{"formula": "monoclinic ZrO2", "case": "C(O) defect, charge -1, spin 1/2, on the O site with 4 Zr at a mean 2.21 Å, about C1 symmetry, nucleus: Zr with 6 O at 2.05 to 2.31 Å and 1 C at 2.28 Å, 2.28 Å from the atom with the most spin", "xc": "PBEsol on HSE06 geometries", "remark": "this charge is never the stable one; the isotropic part lacks core polarization", "axial hyperfine parameter b of ⁹¹Zr (defined by A∥ = a + 2b) [MHz]": -17.7}